Calculated properties

Formula; Space group; Functional; Remark; Result
monoclinic V2CrFeLiCsO9; P2_1/m; DFT-r2SCAN; -; formation energy per atom -2.36 eV per atom
triclinic Mg2LaAsS5; P-1; r2SCAN+rVV10; -; "mass per unit volume 3.79 g/cm3; energy of cohesion 4.40 eV per atom"
Fe4SnSe3S2; P21/m; r2SCAN+rVV10; -; formation energy per atom -0.40 eV per atom
hexagonal Mn3SrSb2O9; P6_3/mcm; r2SCAN+U; -; "maximum on-site magnetic moment 3.82 μ_B; saturation magnetisation μ_0M_s 0.00 T; magnitude of the spin polarization at the Fermi level 0.00 %; E(lowest non-FM order) − E(FM) -13 meV per magnetic atom"
monoclinic La3O4; C2/m; DFT-r2SCAN; -; formation energy per atom -3.48 eV per atom
monoclinic AgMg3Sb3; P2_1; r2SCAN+rVV10; -; formation energy per atom -0.24 eV per atom
BaNi9; P-3; DFT-r2SCAN; the magnetic order is undecided; net magnetic moment μ 0.62 μB/atom
triclinic Ni2LaNO5; P1; r2SCAN+U; -; "maximum on-site magnetic moment 1.66 μ_B; saturation magnetisation μ_0M_s 0.00 T; E(lowest non-FM order) − E(FM) -103 meV per magnetic atom"
monoclinic ZrGa2O3; P2_1/c; DFT-r2SCAN; -; "decomposition energy (negative if stable) 40 meV atom⁻¹; energy of cohesion 5.74 eV per atom"
(10-4)-oriented monoclinic FeSi surface; P2_1/c; DFT-r2SCAN; -; surface energy per unit area 2.06 J/m²
pyrochlore Ca2Sb2O7; -; DFT-r2SCAN; -; formation energy per atom -2.33 eV per atom
orthorhombic ZrCuBa2N3; Cmcm; DFT-r2SCAN; -; V/N 20.9 Å^3/atom
hexagonal W2N3; P6_3/mcm; DFT-r2SCAN; -; formation energy per atom -0.57 eV per atom
monoclinic Mo2Se5; C2/m; r2SCAN+rVV10; the magnetic order is undecided; "maximum on-site magnetic moment 0.28 μ_B; saturation magnetisation μ_0M_s 0.01 T; magnitude of the spin polarization at the Fermi level 15 %"
Tl4HgPdSe4; I-4; DFT-HSE06; -; calculated Eg^dir 0.55 eV
orthorhombic Sr4ON2; Cmc2_1; DFT-r2SCAN; -; formation energy per atom -1.26 eV per atom
MgMnScO4; P4122; r2SCAN+U; -; "mass per unit volume 3.92 g/cm3; decomposition energy (negative if stable) 52 meV atom⁻¹"
MnCo4Si3; P4/mmm; DFT-r2SCAN; -; "mass per unit volume 7.26 g/cm3; decomposition energy (negative if stable) 29 meV atom⁻¹; energy of cohesion 4.97 eV per atom; N(EF) 0.20 per eV per atom"
rhombohedral OsCrMn2O6; R3; r2SCAN linear response; -; Curie-Weiss temperature from linear response -536 K
(100)-oriented tetragonal Al3MnN4 surface; P-4m2; DFT-r2SCAN; -; surface energy per unit area 2.14 J/m²
trigonal TaB6; P-3m1; DFT-r2SCAN; -; V/N 8.0 Å^3/atom
tetragonal CoBaO2; I-42d; DFT-HSE06; -; calculated energy band gap 3.59 eV
monoclinic AuGeN; P2_1/m; DFT-r2SCAN; -; "mass per unit volume 10.46 g/cm3; decomposition energy (negative if stable) 63 meV atom⁻¹; energy of cohesion 4.06 eV per atom; N(EF) 0.12 per eV per atom"
MgGeBi2; P3m1; r2SCAN+rVV10; -; formation energy per atom -0.08 eV per atom